compound & case & functional & remark & Hf 4f7/2 core-electron binding energy (CEBE) from the adsorbate-free substrate's vacuum level on a scale anchored to one measured line [eV] \\
\hline
amorphous HfO2 with 6.7 OH groups/nm² & surface Hf atom (bonded to 6 O, and to S of the adsorbate; 3.3 Å below the adsorbate-free surface's top heavy atom) beside intact adsorbed BuSH, coverage 0.84 × 10¹⁴ cm⁻² & PBEsol ΔSCF on r2SCAN+rVV10 geometries & its lab check passed, but had no case like this; one small patch, and a learned potential made the glass; its calibration, in a metal, may not carry over; less sure for a transition metal in a compound & 20.37 \\